DFT results

At the DFT (r2SCAN) level, MnScSb2 (P-3m1) shows a density of 6.003 g/cm³, a mean distance to the nearest neighbour of 2.840 Å, a lattice constant a of 4.083 Å, a lattice constant c of 6.578 Å and a mean distance from the Sc site to its 8 nearest neighbours of 3.034 Å. According to hybrid DFT (HSE06), Hg₃Be₂Se₄Te (Imm2, No. 44) (lattice fixed to that of Cd₃Be₂Se₄Te) has a calculated smallest direct gap of 0.632 eV. According to DFT (PBEsol), CsHTe (P2₁/m, No. 11) (pressurized to 2 GPa) has a calculated band gap of 1.09 eV. According to hybrid DFT (HSE06), Rb₂LaReN₄ (I4̄, No. 82) (remark: doubtful: the step to a band edge, which was taken from another method's bands, may not hold here) has a calculated band gap of 2.92 eV. At the hybrid DFT (HSE06) level, ordered IrI₂.₅Br₀.₅ (Cm, No. 8) (remark: doubtful: it includes the strain energy of another functional's geometry) shows an energy of formation of -0.42 eV/atom. According to AM05, RbNaLiNiO₂ (I4̄m2, No. 119) has a net moment of 0.17 μB/atom. According to B1WC, MgZnPbMnO₆ (R3, No. 146) has a largest spin moment on one atom of 2.878 μB. At the r2SCAN+D3(BJ) level, C₄H₁₂F₄O₂Se₂Sn₂ (P1̄, No. 2) (pressurized to 1 GPa) shows a lowest optical phonon at the zone centre (negative if imaginary) of 55.25 cm⁻¹. At the SevenNet-l3i5 (machine-learned potential) level, Ir₃Ge₄ (R3̄m, No. 166) shows an energy of formation of -0.26 eV/atom. According to DFT (PBEsol), EuMgSb (I4/mmm, No. 139) has an energy of formation of -0.82 eV/atom. According to PBEsol+DMFT, MnFe₃Pb₄ (R3, No. 146) has a largest lasting moment of a d shell in the paramagnet of 3.569 μB and a largest instantaneous moment of a d shell of 3.699 μB. According to DSH, SrMg₂As₂O₈ (P3̄, No. 147) has a calculated band gap of 8.11 eV. According to TASK, PbCd₂HgSe₄ (Fmm2, No. 42) has a calculated band gap of 1.92 eV. At the SCAN+rVV10 level, BaLi₄P₂ (R3̄m, No. 166) (remark: doubtful: the cell isn't fully relaxed) shows an energy of formation of -0.96 eV/atom. At the DFT (PBEsol) level, VW8 (I4/mmm) shows a volume of 15.4 Å³/atom. At the RPA@PBEsol level, HfNb₂Cu (P4/mmm, No. 123) (remark: doubtful: it includes the strain energy of another functional's geometry) shows an energy of formation of 0.11 eV/atom.